{"compound": "rhombohedral LaFeO3", "space_group": "R-3c", "system": "at 7.5 GPa", "experiment": "LaFeO3 (orthorhombic, Pnma) at ambient pressure: density = 6.63 g/cm³", "method": "r²SCAN", "unit cell dimension a [Å]": 5.518, "unit-cell edge length c [Å]": 13.19, "theoretical density [g/cm^3]": 6.953, "mean NN distance [Å]": 2.055, "smallest first-neighbour distance of iron [Å]": 1.968, "longest center-to-vertex distance in the Fe coordination polyhedron [Å]": 1.968}